Calculated properties

At the GGA-PBEsol level, VNb9 in P4/mmm shows a density of electronic states g(E) within roughly 0.2 eV on either side of the Fermi level of 1.550 states/eV per atom.
At the MS2 level, B2 PdAl in Pm-3m (on the lattice of PdGa) shows a density of electronic states g(E) within roughly 0.2 eV on either side of the Fermi level of 0.318 states/eV per atom and a mean Fermi velocity ⟨v_F⟩ of 9.811 10⁵ m/s.
According to rev-vdW-DF2, Ti2ZrSeTe5 in P3m1 (on the lattice of Hf2ZrSeTe5) has a density of electronic states g(E) within roughly 0.2 eV on either side of the Fermi level of 0.507 states/eV per atom.
At the r²SCAN level, C2SnTa4Zn in P-6m2, no. 187 (at the lattice parameters of Ta4ZnGaC2) shows a density of electronic states g(E) within roughly 0.2 eV on either side of the Fermi level of 0.501 states/eV per atom.